First-principles data

crystal, system, method, remark, initial-state In 1s binding-energy shift (relative to its element's mean in the defect-free film) [eV], initial-state In 1s binding-energy shift (relative to the same atom without the defect) [eV]
a-InGaZnO4 (cooling rate 270 K/ps), "In atom (bonded to 5 O; 3.94 Å from the defect) at an O vacancy holding two H (charge 0; as two H on metals; the missing O was bonded to 3 Zn; nearest metals Zn at 1.6 Å, Zn at 2.1 Å, Zn at 2.3 Å, Zn at 3.1 Å and In at 3.7 Å)", r2SCAN, not checked against measurements; a learned potential made the glass; with the core hole its sign may differ, 0.17, 0.10